compound; case; method; remark; result
one additional O atom incorporated in an amorphous Ru50Zr50 matrix; in one cell, at the highest saddle of the easiest endless path, with nearby atoms Zr 2.07, Zr 2.10, Ru 2.11, Ru 2.13 Å away, without zero-point energy; PBEsol on rescaled r²SCAN geometries; "not checked against measurements; for H in metallic glasses such barriers are mostly above the measured ones; a learned potential made the glass"; "overall activation barrier per atom for permeation from triplet O2 in the gas phase -2.85 eV; Ea for diffusion 1.79 eV"
one additional C atom incorporated in an amorphous TaC matrix; single-cell result, rate-determining transition state of the easiest path percolating through the periodic cell, local environment C 1.46, Ta 2.01, Ta 2.04, Ta 2.11 Å, without zero-point energy; RPBE on rescaled r²SCAN geometries; "not checked against measurements; a cell of the glass isn't fully settled; the settled glass's own saddles weren't calculated, which makes the barrier unsure; the chain of hops may not join up in DFT; exchange with the host's own atoms wasn't searched, and may be easier; for H in metallic glasses such barriers are mostly above the measured ones; a learned potential made the glass"; activation energy of permeation per atom, from diamond 2.63 eV
one additional He atom incorporated in an amorphous TiN matrix; single amorphous cell, rate-limiting saddle of the minimum-barrier percolation path, nearby Ti at 1.86, 1.91, 2.22 and 2.27 Å, without ZPE correction; PBEsol on rescaled r²SCAN geometries; "not checked against measurements; for H in metallic glasses such barriers are mostly above the measured ones; a learned potential made the glass"; "permeation barrier per He atom with respect to He gas 3.10 eV; Ea for diffusion 1.98 eV"
one additional B atom incorporated in an amorphous TaN matrix; in one cell, at the highest saddle of the easiest endless path, with nearby atoms N 2.02, N 2.09, Ta 2.14, Ta 2.20, Ta 2.21, Ta 2.36, Ta 2.43 Å away, without zero-point energy; PBEsol on rescaled r²SCAN geometries; "not checked against measurements; for H in metallic glasses such barriers are mostly above the measured ones; a learned potential made the glass"; activation energy for B permeation per atom, with respect to α-rhombohedral B 2.49 eV
an extra N atom in amorphous W2C; mean over cells, without zero-point energy; RPBE on rescaled r²SCAN geometries; "not checked against measurements; the chain of hops may not join up in DFT; for H in metallic glasses such barriers are mostly above the measured ones; a learned potential made the glass"; permeation activation energy EP per atom with respect to N2 gas 1.86 eV
an extra B atom in amorphous TiSi; in one cell, at the highest saddle of the easiest endless path, with nearby atoms Si 1.97, Si 1.98, Ti 2.14, Ti 2.15, Ti 2.45 Å away, without zero-point energy; PBEsol on rescaled r²SCAN geometries; "not checked against measurements; for H in metallic glasses such barriers are mostly above the measured ones; a learned potential made the glass"; "activation energy for B permeation per atom, with respect to α-rhombohedral B 1.24 eV; Ea for diffusion 2.14 eV"
one additional F atom incorporated in an amorphous W36Si14N50 matrix; in one cell, at the highest saddle of the easiest endless path, with nearby atoms W 2.11, N 2.20, N 2.25, W 2.29, N 2.30, W 2.48 Å away, without zero-point energy; DFT-r2SCAN; "not checked against measurements; an unconverged hop may be higher; for H in metallic glasses such barriers are mostly above the measured ones; a learned potential made the glass"; permeation activation energy EP per atom with respect to F2 gas -0.53 eV
one additional O atom incorporated in an amorphous W39Si23N38 matrix; in one cell, at the highest saddle of the easiest endless path, with nearby atoms Si 1.70, Si 1.76, Si 1.83, W 2.42 Å away, without zero-point energy; RPBE on rescaled r²SCAN geometries; "not checked against measurements; a cell of the glass isn't fully settled; the settled glass's own saddles weren't calculated, which makes the barrier unsure; a lower path may have been missed; for H in metallic glasses such barriers are mostly above the measured ones; a learned potential made the glass"; overall activation barrier per atom for permeation from triplet O2 in the gas phase 0.25 eV
one additional F atom incorporated in an amorphous Ru70Ta30 matrix; mean of the supercells, without zero-point correction; PBEsol on rescaled r²SCAN geometries; "not checked against measurements; an unconverged hop may be higher; for H in metallic glasses such barriers are mostly above the measured ones; a learned potential made the glass"; permeation activation energy EP per atom with respect to F2 gas 0.33 eV
an extra B atom in amorphous Ti42Si8N50; mean over cells, without zero-point energy; PBEsol on rescaled r²SCAN geometries; "not checked against measurements; a cell of the glass isn't fully settled; the settled glass's own saddles weren't calculated, which makes the barrier unsure; an unconverged hop may be higher; for H in metallic glasses such barriers are mostly above the measured ones; a learned potential made the glass"; activation energy for B permeation per atom, with respect to α-rhombohedral B 1.89 eV
one additional He atom incorporated in an amorphous Ti37Al27C36 matrix; one amorphous cell, bottleneck saddle of the minimum-barrier percolation path, Ti 1.82 Å, Al 2.17 Å, Al 2.36 Å nearby, zero-point energy excluded; DFT-r2SCAN; "not checked against measurements; for H in metallic glasses such barriers are mostly above the measured ones; a learned potential made the glass"; "permeation barrier per He atom with respect to He gas 2.86 eV; Ea for diffusion 1.59 eV"
one additional O atom incorporated in an amorphous NbN matrix; in one cell, at the highest saddle of the easiest endless path, with nearby atoms Nb 2.09, Nb 2.13, Nb 2.21, Nb 2.29, Nb 2.36 Å away, without zero-point energy; RPBE on rescaled r²SCAN geometries; "not checked against measurements; a cell of the glass isn't fully settled; the settled glass's own saddles weren't calculated, which makes the barrier unsure; for H in metallic glasses such barriers are mostly above the measured ones; a learned potential made the glass"; "overall activation barrier per atom for permeation from triplet O2 in the gas phase -0.89 eV; Ea for diffusion 2.50 eV"